r2SCAN run on V4 W1 Zr1 (space group F-43m, no. 216) finished: volume = 15.2 Å³/atom
HSE06+D3 run on Cd1 I6 Sr2 (space group P-31m, no. 162), at 1.5 GPa finished: lattice constant a = 7.810 Å, lattice constant c = 6.763 Å, density = 4.876 g/cm³, mean distance to the nearest neighbour = 3.059 Å, shortest distance from Cd to its first shell of neighbours = 3.011 Å, longest distance from Cd to its first shell of neighbours = 3.011 Å